Calculated properties

We ran rev-vdW-DF2 on a neutral Ga monovacancy (site 2 of 2) in GaInSe2 (space group P3m1, no. 156) (32-atom cell) (remark: doubtful: the moment doesn't fit the electron count, so bands are partly filled on this k-mesh) and found that its total magnetic moment per cell is 0.552 Bohr magnetons and its largest local spin magnetic moment μ_spin is 0.044 Bohr magnetons. We ran HSE06 on CdAg4Ge2S7 (space group Cc, no. 9) and found that its E_f is -0.40 eV per atom. When the (100) V2Ta3C5 surface (space group C2/m, no. 12) (13.3 Å film) is calculated with r²SCAN+SOC (remark: doubtful: it includes the strain energy of another functional's geometry), the surface energy σ is 3.32 J m⁻². When a neutral O monovacancy (site 2 of 2) in AgSbO3 (space group C2/m, no. 12) (30-atom cell) is calculated with GW (G0W0 from r²SCAN), the theoretical widest gap in the density of states around E_F is 2.117 eV and the theoretical occupied-unoccupied gap is 2.117 eV. In the lab, undoped AgSbO3 (phase not stated) shows a band gap of 2.4 eV. We ran TASK on a neutral Na vacancy in antifluorite Na2Se (space group Fm-3m) (24-atom cell) and found that its total magnetic moment per cell is 1 Bohr magnetons and its largest local spin magnetic moment μ_spin is 0.094 Bohr magnetons. We ran r2SCAN on the (101) AlTa2 surface (space group I4/mcm, no. 140) (9.9 Å film) and found that its workfunction is 4.19 eV. We ran PET-MAD-S 1.6+D3(BJ) (machine-learned potential) on the (100) Hg2SeTe surface (space group P-4m2, no. 115) (6.7 Å film) and found that its surface energy σ is 0.33 J m⁻². When a neutral Rb monovacancy in VRbSe2 (space group Fddd, no. 70) (32-atom cell) is calculated with PBEsol+DMFT, the maximum dynamically screened moment of a d shell in the paramagnetic state is 1.094 Bohr magnetons and the largest unscreened (instantaneous) d-shell local moment is 2.009 Bohr magnetons.